{"formula": "amorphous InGaZnO4 of low density (5.24 g/cm³)", "case": "O atom (bonded to 2 In and 1 Ga; 2.98 Å from the defect) at an O vacancy holding one H (charge +1; as H on metal; the missing O was bonded to 2 In and 2 Zn; nearest metals In at 2.2 Å, Zn at 2.3 Å, Zn at 3.2 Å, In at 3.3 Å and Ga at 3.5 Å)", "xc": "r2SCAN", "remark": "not checked against measurements; a learned potential made the glass; includes a lasting rearrangement of the glass; without the cell's charged background, about 0.2 eV higher per unit of positive charge; with the core hole its sign may differ", "initial-state oxygen 1s core-electron binding energy minus its mean value in the film without defects [eV]": 0.21, "initial-state ΔBE(O 1s) vs. the same atom without the defect [eV]": -0.06}